Calculations on TiAu2 (I4/mmm) with mBEEF yield a total magnetic moment per atom of 0.18 μB per atom.
With PBEsol+SOC, we obtain for hexagonal CeGeLi (P6_3/mmc, hexagonal) a total magnetic moment per atom of 0.21 μB per atom.
With HSE06 hybrid DFT, we obtain for rhombohedral BaCrF6 (R-3, rhombohedral) a total magnetic moment per atom of 0.25 μB per atom.
Calculations on rhombohedral FeNaO3 (R-3, rhombohedral) with HSE06 hybrid DFT yield a total magnetic moment per atom of 0.00 μB per atom.